r²SCAN predicts that an O atom (bonded to 2 Ga and 1 Zn; 2.88 Å from the defect) at interstitial H (charge -1; as a hydroxyl; nearest metals Zn at 2.5 Å, In at 2.9 Å, Ga at 3.3 Å, Ga at 3.4 Å and Zn at 3.6 Å) in amorphous InGaZnO4 of low density (4.75 g/cm³) (remark: not checked against measurements; a learned potential made the glass; it may ionize in a larger cell; metals trap two of the electrons, and in HSE06 such forms are almost never as stable as charge +1; without the cell's charged background, about 0.2 eV higher per unit of positive charge; with the core hole its sign may differ) has an initial-state O 1s core-level binding energy shift relative to the O average in the defect-free film of 0.19 eV and a defect-induced initial-state shift in the O 1s binding energy of the same atom of -0.02 eV.